Calculated properties

* gaseous VO(NH2)2⁻, triplet, anion of: diamidooxovanadium: r2SCAN-D4//ωB97X-D3(BJ) (remark: the singlet is spin-contaminated, so the true gap may differ much) electronic energy of the singlet state with respect to the triplet state 0.19 eV
* reaction Rh(EtCp)(cod)* → Rh(cyclo[C(CHCH3)CHCHCHCH])(cod)* + H* on Rh(111) precovered with 1.3 (EtCp) per nm², 1.57 nm² cell, cod: 1,5-cyclooctadiene: RPBE//rev-vdW-DF2 (remark: any barrier to entering the layer is left out) saddle-point energy with respect to the gaseous reactant 1.74 eV
* a-InGaZnO (In:Ga:Zn = 3:2:1), In atom (bonded to 6 O; to 5 O without the defect; 3.11 Å from the defect) at interstitial H (charge -1; as a hydroxyl; nearest metals Zn at 2.5 Å, Ga at 2.5 Å, In at 2.7 Å, In at 2.8 Å and Ga at 3.0 Å): LAK on r2SCAN geometries (remark: such values missed their lab check, which had only other elements; a learned potential made the glass; metals trap two of the electrons, and in HSE06 such forms are almost never as stable as charge +1) nuclear quadrupole interaction constant C_Q(¹¹⁵In) -262 MHz
* gas-phase reaction GaMe2(OSiMe3) → GaMe2 + OSiMe3: PBE0-D3(BJ) Ga-O bond distance to the departing ligand in the reactant complex 1.789 Å, total Mayer-Wiberg bond order to the leaving ligand 0.83, relaxed force constant of the breaking bond 341 N/m, QTAIM charge of the leaving ligand in the reactant -0.69 e, non-ZPE-corrected dissociation energy to fragments in their unrelaxed geometries 476 kJ mol⁻¹
* loss of a C atom from CNH* to the Co/Si-terminated CoSi2(110) surface, leaving NH* + C*: RPBE//rev-vdW-DF2 (remark: not checked against measurements) Δ_rE for separately adsorbed species -0.19 eV
* La-doped rutile TiO2 with 1 La replacing Ti and 1 interstitial Li per 8 formula units, lowest arrangement found, stress-free, space group P1, the ideal rutile cell's axes a ≤ b: GGA-PBEsol (remark: not checked against measurements; the rutile cell is partly reconstructed; the cell is polar, so this may be a frozen ferroelectric's response; undoped rutile TiO2 comes out much too soft; includes local shifts around the defects) formal-charge ionic polarization 24.0 μC/cm2
* gas-phase dissociation MgEtCl⁻ → MgCl⁻ + C2H5: ωB97M-V//ωB97X-D3(BJ) (remark: not checked against measurements) reaction energy for dissociation at 0 K 1.30 eV
* bare W(110), (1-ethyl-1,4-cyclohexadiene)(ethylbenzene)ruthenium adsorbed, 1.13 nm² cell, gas at 10 Pa: transition-state theory on r2SCAN+rVV10 (remark: crowded by its periodic images; the adsorbed molecule has a nearly broken bond) log10 of the equilibrium site occupancy (fraction of sites) by the intact molecule at 250 °C, neglecting reactions 0.0
* amorphous ternary oxide containing indium and gallium in a mole ratio of 1 to 1, O atom (bonded to 2 In and 2 Ga at 1.88 to 2.37 Å), defect-free, quenched sample 3: HSE06 on r2SCAN geometries (remark: such values missed their lab check; a learned potential made the glass) nuclear quadrupole coupling constant C_Q of ¹⁷O -2.40 MHz
* underdense amorphous InGaZnO4 of density 5.53 g/cm³, Ga atom (bonded to 4 O; 3.81 Å from the defect) at an O vacancy (charge 0; the missing O was bonded to 1 In, 1 Ga and 1 Zn; nearest metals Zn at 1.4 Å, Ga at 1.7 Å, In at 1.9 Å, Zn at 2.8 Å and Zn at 3.4 Å): r²SCAN (remark: not checked against measurements; a learned potential made the glass; with the core hole its sign may differ) initial-state Ga 1s core-level binding energy shift relative to the Ga average in the defect-free film 0.11 eV, initial-state Ga 1s core-level binding energy shift relative to the same atom in the defect-free structure 0.12 eV
* monoclinic ZrO2 (P21/c), N on O's site next to Si on Zr's site, charge +3, at a 3-fold site of O, C1 symmetry, local vibrational mode: the only one: HSE06 at r2SCAN's lattice (remark: its lab check passed, but had no case like this) harmonic frequency 1066 cm^-1
* Sc-doped wurtzite GaN with Sc on 25% of cation sites, (0001) film at 0% biaxial strain, one quasi-random Ga36Sc12N48 cell, lowest unconstrained path found for polarization reversal in 48 formula units: r2SCAN+rVV10 volume per cation site (TS) 24.34 Å3, c/a at the transition state 1.612, theoretical electronic band gap (at the transition state) 2.57 eV
* CH3CH2CH2CH3 on the Si/Ti-terminated C54 TiSi2(131) surface (a < b < c setting): r2SCAN+rVV10//rev-vdW-DF2 (remark: the same calculation in rev-vdW-DF2 missed its lab check) surface binding energy of the adsorbate, E_b (negative if bound) -0.84 eV, formation energy ΔE_f with respect to gaseous CH4 and H2 1.37 eV
* methylated amorphous SiO2 (a model of SiOCH), with 2.8 Si-CH3 and 1.4 OH per nm², reaction O-[C3H9Si]* + MoCl5 → O-MoCl4* + [C3H9Si]Cl at a full inhibitor layer of (dimethylamino)trimethylsilane (bound by SiMe3(NMe2) + H* → SiC3H9* + C2H7N; 0.7 per nm²), 1.45 nm² cell: r2SCAN+rVV10 (remark: not checked against measurements; one patch of a glass that a learned potential made; the slab may have a lower form) apparent barrier (transition state vs. separated reactants) 1.35 eV, ΔE‡ (from the adsorbed state) 1.90 eV, ΔE_r for forming the adsorbed products from the non-interacting reactants -0.60 eV, overall reaction energy, separated reactants to separated products -0.10 eV
* zincblende gallium arsenide (F-43m), interstitial nitrogen (N_{i}): HSE06 (remark: a lower state may be missing; this method missed its lab check on levels) no-phonon line energy for electron trapping by the defect in charge state 0 0.53 eV, lattice relaxation energy for electron capture by the 0 charge state 0.50 eV, mean phonon energy E_ph for capture of an electron by the 0 charge state 32 meV, S (Huang–Rhys, lower bound) for e⁻ capture at q = 0 15.4, classical barrier for nonradiative electron capture in the 0 charge state 0.00 eV
* amorphous ternary oxide containing indium and gallium in a mole ratio of 1 to 5, O atom (bonded to 3 Ga; 3.82 Å from the defect) at interstitial H (charge -1; as a hydroxyl; nearest metals Ga at 2.6 Å, Ga at 2.6 Å, In at 2.8 Å, Ga at 3.1 Å and Ga at 3.1 Å): r²SCAN (remark: such values missed their lab check; a learned potential made the glass; metals trap two of the electrons, and in HSE06 such forms are almost never as stable as charge +1) nuclear quadrupole coupling constant C_Q of ¹⁷O 5.44 MHz, EFG tensor asymmetry 0.15